Compound	System	Method	Remark	Result
addition channel of the gas-phase OsO₄ + NH₃ reaction leading to OsO₃(NH₂)(OH)	-	ωB97X-D3(BJ)	-	singlet TS entropy relative to isolated reactants (T = 298 K, p = 1 bar) -140.7 J/(mol K); zero-point energy correction to the activation enthalpy from separated reactants (singlet pathway) 0.1 kJ mol⁻¹
bimolecular gas-phase exchange ReF₆ + Si₂H₆ → ReHF₅ + SiH₃SiH₂F	-	ωB97X-D3(BJ)	-	ΔS‡(298 K, 1 bar) relative to separated reactants on the doublet surface -159.5 J/(mol K); ZPE correction to the doublet barrier height measured from the isolated reactants 11.0 kJ mol⁻¹
the gas-phase reaction MoO2Br2 + Si(OH)2(OSiH3)2 → MoO2(OSi(OH)(OSiH3)2)Br + HBr	second reactant: a molecular model of a geminal silanol; surface modeled: silica	ωB97X-D3(BJ)	another of the model's groups binds in the highest saddle, which may lie too low	singlet TS entropy relative to isolated reactants (T = 298 K, p = 1 bar) -217.5 J/(mol K); zero-point energy correction to the activation enthalpy from separated reactants (singlet pathway) -7.8 kJ mol⁻¹
gas-phase silyl group transfer between Al(CH₃)₂Cl and SiH₄ producing Al(SiH₃)(CH₃)Cl and CH₄	-	ωB97X-D3(BJ)	-	singlet TS entropy relative to isolated reactants (T = 298 K, p = 1 bar) -135.5 J/(mol K); zero-point energy correction to the activation enthalpy from separated reactants (singlet pathway) 2.1 kJ mol⁻¹
the gas-phase addition MoO2F2 + HCl → MoO(OH)ClF2	-	ωB97X-D3(BJ)	-	singlet TS entropy relative to isolated reactants (T = 298 K, p = 1 bar) -143.6 J/(mol K); zero-point energy correction to the activation enthalpy from separated reactants (singlet pathway) 1.3 kJ mol⁻¹
gas-phase reaction Si(CH3)3(NHSi(CH3)3) + cyclo[OSiH2OSiH2OSiH2OSiH2] → Si(CH3)3(NHSiH2OSiH2OSiH2OSiH2OSi(CH3)3)	second reactant: a molecular model of a siloxane ring of four Si; surface modeled: silica	ωB97X-D3(BJ)	-	singlet TS entropy relative to isolated reactants (T = 298 K, p = 1 bar) -236.0 J/(mol K); zero-point energy correction to the activation enthalpy from separated reactants (singlet pathway) 12.8 kJ mol⁻¹
gas-phase ligand exchange Pt(MeCp)(CH3)3 + AlCl3 → Pt(MeCp)(CH3)2Cl + Al(CH3)Cl2	-	ωB97X-D3(BJ)	-	singlet TS entropy relative to isolated reactants (T = 298 K, p = 1 bar) -197.1 J/(mol K); zero-point energy correction to the activation enthalpy from separated reactants (singlet pathway) 2.0 kJ mol⁻¹
gas-phase silyl group transfer between WCl₅ and SiH₄ producing W(SiH₃)Cl₄ and HCl	-	ωB97X-D3(BJ)	-	ΔS‡(298 K, 1 bar) relative to separated reactants on the doublet surface -141.4 J/(mol K); ZPE correction to the doublet barrier height measured from the isolated reactants -0.2 kJ mol⁻¹
gas-phase ligand exchange MoH2Cp2 + Al(C2H5)3 → MoH(C2H5)Cp2 + AlH(C2H5)2	-	ωB97X-D3(BJ)	-	singlet TS entropy relative to isolated reactants (T = 298 K, p = 1 bar) -206.8 J/(mol K); zero-point energy correction to the activation enthalpy from separated reactants (singlet pathway) 6.1 kJ mol⁻¹
bimolecular gas-phase exchange RhCl(PF₃)₂ + Si₂H₆ → RhH(PF₃)₂ + SiH₃SiH₂Cl	-	ωB97X-D3(BJ)	-	singlet TS entropy relative to isolated reactants (T = 298 K, p = 1 bar) -180.5 J/(mol K); zero-point energy correction to the activation enthalpy from separated reactants (singlet pathway) 4.8 kJ mol⁻¹
gas-phase ligand exchange Pt(MeCp)(CH3)3 + SiH2I2 → Pt(MeCp)(CH3)2I + SiH2ICH3	-	ωB97X-D3(BJ)	-	singlet TS entropy relative to isolated reactants (T = 298 K, p = 1 bar) -217.2 J/(mol K); zero-point energy correction to the activation enthalpy from separated reactants (singlet pathway) 4.7 kJ mol⁻¹
gas-phase oxidative addition Ir(EtCp)(CO) + H2 → IrH2(EtCp)(CO)	-	ωB97X-D3(BJ)	-	entropy of activation at 298 K and 1 bar relative to the separated reactants on the triplet path -107.4 J/(mol K); ΔZPE‡ relative to separated reactants (triplet path) 1.9 kJ mol⁻¹
gas-phase reaction Hf(CH3)2Cp2 + SiCl(OSiH3)3 → Hf(CH3)Cp2Cl + Si(CH3)(OSiH3)3	second reactant: a molecular model of a chloride; surface modeled: silica	ωB97X-D3(BJ)	-	singlet TS entropy relative to isolated reactants (T = 298 K, p = 1 bar) -248.9 J/(mol K); zero-point energy correction to the activation enthalpy from separated reactants (singlet pathway) 11.3 kJ mol⁻¹
gas-phase protolysis Al(CH3CH(CH3)O)(CH3)2 + HCl → Al(CH3CH(CH3)O)(CH3)Cl + CH4	-	ωB97X-D3(BJ)	-	singlet TS entropy relative to isolated reactants (T = 298 K, p = 1 bar) -158.2 J/(mol K); zero-point energy correction to the activation enthalpy from separated reactants (singlet pathway) 2.0 kJ mol⁻¹
gas-phase abstraction pathway from NbBr₅ + CH₃ to NbBr₄ + CH₃Br	-	ωB97X-D3(BJ)	-	ΔS‡(298 K, 1 bar) relative to separated reactants on the doublet surface -121.7 J/(mol K); ZPE correction to the doublet barrier height measured from the isolated reactants 8.1 kJ mol⁻¹
gas-phase reaction WCl5 + SiH3NHSiH3 → W(N(SiH3)2)Cl4 + HCl	second reactant: a molecular model of an imide bridge; surface modeled: silicon nitride	ωB97X-D3(BJ) (ωB97X-V for some structures)	-	ΔS‡(298 K, 1 bar) relative to separated reactants on the doublet surface -197.7 J/(mol K); ZPE correction to the doublet barrier height measured from the isolated reactants -7.2 kJ mol⁻¹
gas-phase oxidative addition IrCp(CO) + H2O → IrHCp(OH)(CO)	-	ωB97X-D3(BJ)	-	entropy of activation at 298 K and 1 bar relative to the separated reactants on the triplet path -131.9 J/(mol K); ΔZPE‡ relative to separated reactants (triplet path) -7.1 kJ mol⁻¹
the gas-phase reaction HfCp2Cl2 + HOSiH2OSiH2OH → Hf(OSiH2OSiH2OH)Cp2Cl + HCl	path: proton relay through the neighboring OH; second reactant: a molecular model of a pair of neighbouring silanols; surface modeled: silica	ωB97X-D3(BJ)	-	singlet TS entropy relative to isolated reactants (T = 298 K, p = 1 bar) -222.6 J/(mol K); zero-point energy correction to the activation enthalpy from separated reactants (singlet pathway) -8.0 kJ mol⁻¹
gas-phase reaction TiCl4 + Si(CH3)(OSiH3)3 → Ti(CH3)Cl3 + SiCl(OSiH3)3	second reactant: a molecular model of a methyl; surface modeled: a low-k organosilicate	ωB97X-D3(BJ)	another of the model's groups binds in the highest saddle, which may lie too low	singlet TS entropy relative to isolated reactants (T = 298 K, p = 1 bar) -219.4 J/(mol K); zero-point energy correction to the activation enthalpy from separated reactants (singlet pathway) 6.2 kJ mol⁻¹
gas-phase reaction Hf(CH3O)(MeCp)2(CH3) + SiH3OH → Hf(OSiH3)(MeCp)2(CH3) + CH3OH	second reactant: a molecular model of a lone silanol, in its smallest model; surface modeled: silica	ωB97X-D3(BJ)	-	singlet TS entropy relative to isolated reactants (T = 298 K, p = 1 bar) -190.8 J/(mol K); zero-point energy correction to the activation enthalpy from separated reactants (singlet pathway) 0.1 kJ mol⁻¹
gas-phase oxidative-addition pathway from Co(CO)₃ + HCl to CoHCl(CO)₃	-	ωB97X-D3(BJ)	-	ΔS‡(298 K, 1 bar) relative to separated reactants on the doublet surface -111.8 J/(mol K); ZPE correction to the doublet barrier height measured from the isolated reactants 1.5 kJ mol⁻¹
the gas-phase oxidative addition IrCp(CO) + NH3 → IrH(NH2)Cp(CO)	-	ωB97X-D3(BJ)	-	singlet TS entropy relative to isolated reactants (T = 298 K, p = 1 bar) -162.9 J/(mol K); zero-point energy correction to the activation enthalpy from separated reactants (singlet pathway) -1.6 kJ mol⁻¹
gas-phase abstraction pathway from PtCl₂(CO)₂ + CH₃ to PtCl(CO)₂ + CH₃Cl	-	ωB97X-D3(BJ)	-	ΔS‡(298 K, 1 bar) relative to separated reactants on the doublet surface -105.0 J/(mol K); ZPE correction to the doublet barrier height measured from the isolated reactants 7.6 kJ mol⁻¹
the gas-phase protolysis InCp + HCOOH → In(HCOO) + CpH	-	ωB97X-D3(BJ)	-	singlet TS entropy relative to isolated reactants (T = 298 K, p = 1 bar) -147.4 J/(mol K); zero-point energy correction to the activation enthalpy from separated reactants (singlet pathway) -11.5 kJ mol⁻¹
gas-phase reaction RuO4 + Si(OOH)(OSiH3)3 → RuO3(OOSi(OSiH3)3)(OH)	second reactant: a molecular model of a hydroperoxide; surface modeled: silica	ωB97X-D3(BJ)	-	singlet TS entropy relative to isolated reactants (T = 298 K, p = 1 bar) -183.2 J/(mol K); zero-point energy correction to the activation enthalpy from separated reactants (singlet pathway) -5.9 kJ mol⁻¹
gas-phase reaction WCl5 + cyclo[OSiH2OSiH2OSiH2] → W(OSiH2OSiH2OSiH2Cl)Cl4	second reactant: a molecular model of a siloxane ring of three Si; surface modeled: silica	ωB97X-D3(BJ)	-	ΔS‡(298 K, 1 bar) relative to separated reactants on the doublet surface -184.1 J/(mol K); ZPE correction to the doublet barrier height measured from the isolated reactants 3.9 kJ mol⁻¹
gas-phase reaction Si(CH3)3(N(CH3)2) + Si(CH3)(OSiH3)3 → Si(CH3)4 + Si(OSiH3)3(N(CH3)2)	second reactant: a molecular model of a methyl; surface modeled: a low-k organosilicate	ωB97X-D3(BJ)	-	singlet TS entropy relative to isolated reactants (T = 298 K, p = 1 bar) -251.0 J/(mol K); zero-point energy correction to the activation enthalpy from separated reactants (singlet pathway) 14.8 kJ mol⁻¹
the gas-phase reaction WF6 + Si(OSiH3)3 → WF5 + SiF(OSiH3)3	second reactant: a molecular model of an E′ centre, which is a threefold Si with an unpaired electron; surface modeled: silica	ωB97X-D3(BJ)	-	ΔS‡(298 K, 1 bar) relative to separated reactants on the doublet surface -146.8 J/(mol K); ZPE correction to the doublet barrier height measured from the isolated reactants -1.2 kJ mol⁻¹
bimolecular gas-phase exchange AlF₃ + SiH₂I₂ → AlF₂I + SiH₂FI	-	ωB97X-D3(BJ)	-	singlet TS entropy relative to isolated reactants (T = 298 K, p = 1 bar) -165.4 J/(mol K); zero-point energy correction to the activation enthalpy from separated reactants (singlet pathway) 4.1 kJ mol⁻¹
gas-phase ligand exchange via proton transfer NbCl₅ + HN(CH₃)₂ → Nb(N(CH₃)₂)Cl₄ + HCl	-	ωB97X-D3(BJ)	-	singlet TS entropy relative to isolated reactants (T = 298 K, p = 1 bar) -166.1 J/(mol K); zero-point energy correction to the activation enthalpy from separated reactants (singlet pathway) -9.3 kJ mol⁻¹
addition channel of the gas-phase WOF₄ + SiH₂Cl₂ reaction leading to W(SiH₂ClO)ClF₄	-	ωB97X-D3(BJ)	-	singlet TS entropy relative to isolated reactants (T = 298 K, p = 1 bar) -173.6 J/(mol K); zero-point energy correction to the activation enthalpy from separated reactants (singlet pathway) 4.1 kJ mol⁻¹
Rh(CH₂CHCH₂)(CO)₂ + SiH₃N(CH₃)₂ → Rh(N(CH₃)₂)(CO)₂ + SiH₃CH₂CHCH₂ (ligand exchange, gas phase)	-	ωB97X-D3(BJ)	-	singlet TS entropy relative to isolated reactants (T = 298 K, p = 1 bar) -213.3 J/(mol K); zero-point energy correction to the activation enthalpy from separated reactants (singlet pathway) 9.4 kJ mol⁻¹